First-principles data

The neutral nitrogen vacancy (VN) in Be₁₃C₅N₂ [P4/mmm, no. 123] was studied in r²SCAN, where its M_tot(with vacancy) − M_tot(pristine) equals 1 μ_B.
The neutral scandium vacancy (VSc) in Co₈Hf₆Sc₃ [I4/mmm, no. 139] was studied in r²SCAN, where its M_tot(with vacancy) − M_tot(pristine) equals -2.56 μ_B.
The neutral antimony vacancy (VSb) in Bi₂SbSe₃ [P3̄m1, no. 164] was studied in r2SCAN+rVV10, where its M_tot(with vacancy) − M_tot(pristine) equals 0.00 μ_B.
Within r²SCAN, the neutral oxygen vacancy (VO) in FeGe₂NiO₁₂Sr₄ [P4/mmm, no. 123] is found to have a M_tot(with vacancy) − M_tot(pristine) of 1.51 μ_B.
Within r²SCAN, the neutral palladium vacancy (VPd) in AgHfPd₂ [I4/mmm, no. 139] is found to have a M_tot(with vacancy) − M_tot(pristine) of 0.00 μ_B.
The neutral nitrogen vacancy (VN) in HfN₂Sr [P4/nmm, no. 129] was studied in r²SCAN, where its M_tot(with vacancy) − M_tot(pristine) equals 0.00 μ_B.
The neutral selenium vacancy (VSe) in Ba₇Bi₃KSe₃ [R3, no. 146] was studied in r²SCAN, where its M_tot(with vacancy) − M_tot(pristine) equals 0.00 μ_B.
The neutral oxygen vacancy (VO) in strontium boroarsenate (SrBAsO₅) [P3₁, no. 144] was studied in r²SCAN, where its M_tot(with vacancy) − M_tot(pristine) equals 0.00 μ_B.
Within r²SCAN, the neutral oxygen vacancy (VO) in thortveitite-type magnesium diarsenate is found to have a M_tot(with vacancy) − M_tot(pristine) of 0.00 μ_B.
Within r²SCAN, the neutral oxygen vacancy (VO) in ErK₅Mo₄O₁₆ [C2/c, no. 15] (remark: 4f moments left out) is found to have a M_tot(with vacancy) − M_tot(pristine) of 0.00 μ_B.
The neutral oxygen vacancy (VO) in dimagnesium titanate (Mg₂TiO₄) [Pnma, no. 62] was studied in r²SCAN, where its M_tot(with vacancy) − M_tot(pristine) equals 0.00 μ_B.
The neutral oxygen vacancy (VO) in AgAl₁₇O₃₂Zn₆ [P4̄m2, no. 115] was studied in r²SCAN, where its M_tot(with vacancy) − M_tot(pristine) equals 0.00 μ_B.
Within r²SCAN, the neutral nitrogen vacancy (VN) in HfLi₂N₃Sc [P2₁/c, no. 14] is found to have a M_tot(with vacancy) − M_tot(pristine) of 0.00 μ_B.
Within r2SCANh, the neutral oxygen vacancy (VO) in lithium metagermanate (Li₂GeO₃) [C2/m, no. 12] is found to have a M_tot(with vacancy) − M_tot(pristine) of 0.00 μ_B.
A neutral Ca vacancy in K2Ca4Si8O21 [P-1] was studied in r²SCAN, where its M_tot(with vacancy) − M_tot(pristine) equals 2 μ_B.
Within r²SCAN, the neutral tin vacancy (VSn) in MnPt₁₂Sn₃ [P4/mmm, no. 123] is found to have a M_tot(with vacancy) − M_tot(pristine) of -0.10 μ_B.
Within r²SCAN, the neutral copper vacancy (VCu) in AgCu₂KNa₂P₂ [P3̄m1, no. 164] is found to have a M_tot(with vacancy) − M_tot(pristine) of 0.97 μ_B.
Within r2SCAN+rVV10, a neutral Te vacancy in Ba11Sb4Te5 [Cc] is found to have a M_tot(with vacancy) − M_tot(pristine) of 0.00 μ_B.
The neutral oxygen vacancy (VO) in dinickel orthosilicate (Ni₂SiO₄) [Imma, no. 74] was studied in r2SCAN+U, where its M_tot(with vacancy) − M_tot(pristine) equals 0.00 μ_B.
The neutral nitrogen vacancy (VN) in BiCaN [Pbcm, no. 57] was studied in r2SCAN+rVV10, where its M_tot(with vacancy) − M_tot(pristine) equals 0.00 μ_B.
The neutral vanadium vacancy (Vac_{V}) in zircon-type bismuth orthovanadate was studied in r²SCAN, where its M_tot(with vacancy) − M_tot(pristine) equals 1 μ_B.
Within r2SCAN+U, the neutral oxygen vacancy (VO) in As₂CoO₇Rb₂ [P4̄2₁m, no. 113] is found to have a M_tot(with vacancy) − M_tot(pristine) of 0.00 μ_B.
The neutral oxygen vacancy (VO) in magnesium aluminium oxide spinel [Fd3̄m, no. 227] was studied in HSE, where its M_tot(with vacancy) − M_tot(pristine) equals 0.00 μ_B.
The neutral cobalt vacancy (VCo) in Al₈Co₄Sc₃ [Fm3̄m, no. 225] was studied in r²SCAN, where its M_tot(with vacancy) − M_tot(pristine) equals -1.87 μ_B.
Within r²SCAN, the neutral iron vacancy (VFe) in CoFe₂NiPt₂ [Fdd2, no. 43] is found to have a M_tot(with vacancy) − M_tot(pristine) of -2.8 μ_B.
The neutral nitrogen vacancy (VN) in Al₂GeMnN₄ [Pmn2₁, no. 31] was studied in r²SCAN, where its M_tot(with vacancy) − M_tot(pristine) equals 1 μ_B.
Within r²SCAN, the neutral oxygen vacancy (VO) in NbO₄Zr [C2/m, no. 12] (remark: unsure) is found to have a M_tot(with vacancy) − M_tot(pristine) of 0.00 μ_B.
The neutral nitrogen vacancy (VN) in manganese silicon nitride (MnSiN₂) [Pna2₁, no. 33] was studied in r²SCAN, where its M_tot(with vacancy) − M_tot(pristine) equals 1 μ_B.
Within r2SCAN+rVV10, the neutral silver vacancy (VAg) in AgHf₄Hg [P4/mmm, no. 123] is found to have a M_tot(with vacancy) − M_tot(pristine) of 0.00 μ_B.
Within r2SCAN+rVV10, the neutral tellurium vacancy (VTe) in As₂Mg₇Te₆Zn₂ [P3̄m1, no. 164] is found to have a M_tot(with vacancy) − M_tot(pristine) of 0.00 μ_B.
Within r2SCAN+U, the neutral molybdenum vacancy (VMo) in MoO₆Sc₃ [Ia3̄, no. 206] is found to have a M_tot(with vacancy) − M_tot(pristine) of 0.00 μ_B.
Within r²SCAN, the neutral scandium vacancy (VSc) in LaSc₃Se₆ [P2₁/m, no. 11] is found to have a M_tot(with vacancy) − M_tot(pristine) of 0.00 μ_B.